First-principles data

Within PBEsol, W3MoCu2Co10 (P4/mmm) (at 5 GPa) (remark: doubtful: a reported test of magnetic order or of stability may not show what is said of it) is found to have a largest on-site spin moment of 0.552 μB. Within mBEEF, Mo2Au (I4/mmm) (at 5 GPa) is found to have a computed energy gap of 0.00 eV. Within PET-OMat-S (machine-learned potential), Ti4NiAl5 (P4/mmm) is found to have a c44 of 115.6 GPa, a Poisson's ratio (Hill) of 0.253, a longitudinal sound speed in the polycrystalline material of 7.046 km/s, a polycrystalline transverse sound velocity of 4.050 km/s and a Debye temperature from elastic constants of 538.8 K. Within PBEsol, Fe3Pt2Ni3 (R3m) is found to have a net magnetic moment μ of 1.30 μB per atom. In3Ga4Sb3As4 (R3m) (at a pressure of 6 GPa) was studied in PBEsol, where its volume per atom equals 25.2 A^3/atom. Nb3SnS5Se3 (P3m1) was studied in r2SCAN+rVV10, where its unit cell dimension a equals 3.514 Å, its lattice constant c equals 24.12 Å, its mass per unit volume equals 5.115 g/cm^3, its mean nearest-neighbour (NN) spacing equals 2.543 Å, its minimum first-shell coordination distance d_min of S equals 2.491 Å and its maximum first-shell S–neighbour separation r_max equals 2.504 Å. FePt5 (P4/mmm) was studied in PBEsol, where its formation enthalpy equals -0.09 eV per atom. Within vdW-DF-C09, MgCdZn4O6 (P3) is found to have an electron band mass of 0.17 m₀.